Q: What does rev-vdW-DF2 give for CH2 adsorbed on Ru(0001) precovered with 1.9 (MeCp) per nm² (1.59 nm² cell) (remark: this method missed its lab check on clean surfaces; the clean surface's cell may differ in width)?
A: The ΔE_ads relative to the clean surface (positive = weaker adsorption) is 0.10 eV.